First-principles data

c-silicon, Cu interstitial defect (Cu_i), charge 0, spin 1/2, about Td symmetry, nucleus: Si with 4 Si at 2.36 Å, 7.09 Å from the atom with the most spin, mean of 4 alike by r2SCAN on HSE06 geometries (remark: probably depends on the cell's size) => integrated spin magnetization in the atom's Voronoi volume 0.002 electrons
monoclinic HfO2 (P21/c), S on O's site next to a vacancy of O, charge -1, spin 1/2, on the O site with 3 Hf at a mean 2.08 Å and the O site with 3 Hf at a mean 2.08 Å, about C1 symmetry, nucleus: Hf with 7 O at 2.05 to 2.24 Å, 3.49 Å from the atom with the most spin by r2SCAN on HSE06 geometries (remark: this charge is never the stable one) => integrated spin magnetization in the atom's Voronoi volume 0.013 electrons
4H-silicon carbide, vanadium incorporated on the Si sublattice neighboring a F interstitial defect, 4H polytype, charge -1, spin 1/2, on the hexagonal site of Si, about Cs symmetry, nucleus: Si with 1 F at 1.88 Å and 4 C at 1.91 to 1.94 Å, 3.08 Å from the atom with the most spin, mean of 2 alike by PBEsol on HSE06 geometries (remark: a mean over unlike nuclei or directions) => integrated spin magnetization in the atom's Voronoi volume 0.011 electrons
rutile germania, F incorporated on the O sublattice neighboring a vacancy on the O sublattice (FO–VO), charge 0, spin 1/2, about C2v symmetry, nucleus: F with 1 Ge at 1.82 Å, part of the defect, 2.18 Å from the atom with the most spin by PBEsol on HSE06 geometries => integrated spin magnetization in the atom's Voronoi volume 0.035 electrons
sinoite (disilicon dinitride oxide), Mn incorporated on the Si sublattice (MnSi), charge -2, spin 5/2, about C1 symmetry, nucleus: Si with 1 O at 1.64 Å and 3 N at 1.64 to 1.75 Å, 3.0 Å from the atom with the most spin by HSE => integrated spin magnetization in the atom's Voronoi volume 0.012 electrons, site-projected net spin of s character (PAW sphere) 0.002 electrons, atomic p spin population ρp (PAW sphere) 0.004 electrons, d-orbital spin population in the atom's PAW sphere 0.003 electrons
C-type yttria, Cl incorporated on the O sublattice (ClO), charge 0, spin 1/2, about C1 symmetry, nucleus: Y with 6 O at 2.23 to 2.37 Å, 3.54 Å from the atom with the most spin by DD-PBE0 on HSE06 geometries => integrated spin magnetization in the atom's Voronoi volume 0.140 electrons